Calculated properties

r2SCAN meta-GGA predicts that rutile GeO₂ (P42/mnm) with a 4.17% Mo fraction on the Ge sublattice (1.5×10²¹ cm⁻³) (periodically repeated neutral dopants, lattice constants fixed at the undoped r2SCAN values, no SOC) (remark: not checked against measurements) has a Mo d-band center (majority spin, in the conduction band) relative to the valence band maximum of 2.78 eV, a low-energy edge of the majority-spin molybdenum d level in the conduction band, referenced to the valence band top of 2.76 eV, an E_top(majority-spin Mo d, CB) − E_VBM of 2.80 eV, a filling of the majority-spin Mo d level in the conduction band of 0.0 % and a Mo contribution to the Mo d level in the conduction band, majority-spin channel of 76 %.